With r²SCAN+rVV10, we obtain for C₁₃H₁₃NO₃S (space group No. 2) a quadrupole coupling size (S) of 6.52 MHz and a highest NQR line (S) of 3.32 MHz. Calculations on Bi2 Ir1 Sc4 (space group No. 140) with r2SCAN meta-GGA yield a quadrupole coupling size (Bi) of 266 MHz and a highest NQR line (Bi) of 44.3 MHz.